La2Ni4P3 in I-4m2 was studied in r2SCAN, where its calculated band gap equals 0.0 eV. The (001) facet of La2NiS in Cmcm, #63 (6.2 Å thick film) was studied in HISS, where its calculated band gap equals 0.0 eV. A slab model of the (110) surface of Al4Ni3Ru2Ti (around 8 angstroms thick, outermost aluminum swapped out for platinum) was studied in HSE12s, where its calculated band gap equals 0.0 eV. When MgO3Sn (phase not stated) is measured, the optical gap is 3.38 eV (film, direct allowed, spray-deposited from 1:1 Mg:Sn solution, annealed at 500 C, Tauc plot). Within r2SCAN, the (11-20) facet of LiNbO3-type MgO3Sn (10.5 Å thick film) is found to have a calculated band gap of 1.7 eV. Within HSE06, the (100) facet of Ir2La2Ni in Immm, #71 (4.3 Å thick film) is found to have a calculated band gap of 0.0 eV. The (11-20) surface of MgLaPt4Al2 in R-3m (10.7 Å film) was studied in TASK, where its calculated band gap equals 0.0 eV. Within HISS, BrCaI2Rb in P21/m, #11 is found to have a calculated band gap of 5.4 eV. Experimentally, bulk Ir2Si2U (CaBe2Ge2 type, P4/nmm) has a band gap of 0 eV (a metal, no gap). The (100) facet of Ir2Si2U in P4/nmm, #129 (6.1 Å thick film) was studied in HSE06 (remark: not the ground state), where its calculated band gap equals 0.0 eV.